DFT results

Crystal, Symmetry, System, Method, Remark, Result
rhombohedral AlB6N7, "R3, no. 146", -, PET-OMat-S (machine-learned potential), -, volume 9.8 Å³ per atom
trigonal GeSi2, "P-3m1, no. 164", ε_biax = -2.4% in the (0001) plane, DFT (PBEsol), -, energy relative to the unstrained structure 16.22 meV/atom; mean in-plane normal stress in the tension-positive convention -5.211 GPa
hexagonal YRu3Si2, "P6/mmm, no. 191", ε_biax = +2% in the (10-10) plane, PET-MAD-S 1.6 (machine-learned potential), -, energy relative to the unstrained structure 13.02 meV/atom; mean in-plane normal stress in the tension-positive convention 6.657 GPa
monoclinic ZrGe2Si3N8, "Cc, no. 9", -, DFT (PBEsol), -, lowest zone-center optical phonon frequency (negative if imaginary) 105.6 cm⁻¹; mean clamped-ion dielectric constant 5.156; isotropically averaged refractive index n(λ → ∞) 2.271
tetragonal Mg4LaAl3, "P4/mmm, no. 123", -, PET-MAD-S 1.6 (machine-learned potential), -, volume 23.9 Å³ per atom
InY2Pd3, P4/mmm, -, r2SCAN meta-GGA, "doubtful: the k-mesh, or the interpolation on it, may be too coarse", lattice parameter a 3.460 angstrom; c 10.10 angstrom
trigonal La2AsBr2, "P-3m1, no. 164", in the unit cell of La2PBr2, r2SCAN+D3(BJ), -, "mean nearest-neighbour distance 3.020 angstrom; ⟨dNN⟩ (As site, 6-fold coordination) 2.986 angstrom"
CaCdPH, P63mc, -, DD-r2SCANH, -, calculated energy gap 1.98 eV
rhombohedral Cd2CrAl3O8, "R-3m, no. 166", "+1.12% shear, axes [11-20] and [0001]", HSE06 hybrid DFT, -, magnetic moment per atom 0.21 μ_B/atom
Ba5SrLa2In8, I4/mmm, +1% biaxial strain in the (100) plane, r2SCAN meta-GGA, -, c 33.62 angstrom; density ρ 5.585 g/cm³; mean nearest-neighbour distance 3.543 angstrom; shortest bond length from Ba to its first coordination sphere 3.574 angstrom; longest Ba bond length in the first coordination shell 4.375 angstrom; out-of-plane strain normal to (100) -0.385 %
rhombohedral CaMnF6, "R-3, no. 148", -, HSE06 hybrid DFT, doubtful: it relaxed to a cell whose proportions differ from the given one's by over 8%, magnetic moment per atom 0.38 μ_B/atom
tetragonal GdCo2Ge2, "I4/mmm, no. 139", "+1.5% shear, axes [001] and [100]", PBEsol+SOC, -, magnetic moment per atom 0.00 μ_B/atom
Co2Ag2Ir3, Cm, +1.6% biaxial strain in the (001) plane, DFT (PBEsol), -, magnetic moment per atom 0.60 μ_B/atom
orthorhombic BeZnSnGeP4, "Ama2, no. 40", -, PET-MAD-S 1.6 (machine-learned potential), -, bulk modulus K 73 GPa
orthorhombic C8H4Cr2Se8P2, "Cmce, no. 64", -, LDA+U, without LO-TO splitting, ω_max(Γ) 2333 cm⁻¹
beta-Bi2O3, -, "+1% biaxial strain parallel to (001), zero out-of-plane strain", DFT (PBEsol), -, average electron effective mass 0.31 m_e
LiTiRhPb, F-43m, -, revTPSS, -, E_f -0.40 eV per atom
trigonal MgMnTeO6, "P312, no. 149", at 8 gigapascals, PET-OMat-S (machine-learned potential), not the ground state, volume 10.6 Å³ per atom
cubic MgErCu2, "Fm-3m, no. 225", -, PET-OMat-S (machine-learned potential), not the ground state; without LO-TO splitting, ω_max(Γ) 227 cm⁻¹
triclinic CuS2C2O6F6, "P-1, no. 2", -, rev-vdW-DF2, -, E_f -1.37 eV per atom
monoclinic Si3CO8, "C2, no. 5", -, HSE06 hybrid DFT, -, calculated lowest direct bandgap 7.997 eV
B5N4P, Imm2, -, PET-MAD-S 1.6 (machine-learned potential), -, Hill shear modulus 285.4 GPa; E_VRH 651.5 GPa; Poisson's ratio νH in the Hill approximation 0.141; empirical Vickers hardness estimate 43.09 GPa; polycrystalline P-wave velocity 14.20 km/s; shear sound speed (polycrystalline) 9.179 km/s
cubic AuSbAs, "P213, no. 198", at 1 gigapascals, DFT (PBEsol), -, volume 22.0 Å³ per atom
Pb5CdSeTe5, P3m1, -2.4% biaxial strain in the (0001) plane, r2SCAN meta-GGA, -, average electron effective mass 0.22 m_e